Calculated properties

## orthorhombic Ca₃PtBi₂ (space group No. 62)
HSE06 results
theoretical smallest direct gap: 0.28 eV
theoretical Eg^SOC: 0.10 eV
theoretical minimum vertical band gap in the presence of SOC: 0.21 eV

## orthorhombic BiCdSe₂Br (space group No. 62)
HSE06 results
theoretical smallest direct gap: 2.20 eV
theoretical Eg^SOC: 1.68 eV
theoretical minimum vertical band gap in the presence of SOC: 1.68 eV